DFT results

- hexagonal GaTaSe2 (space group P-6m2, No. 187): r2SCAN interband ε2 (0.5 eV) 27, interband ε2 (0.75 eV) 36, interband ε2 (1 eV) 19, interband ε2 (1.25 eV) 7.4, interband ε2 (1.5 eV) 5.4, interband ε2 (2 eV) 11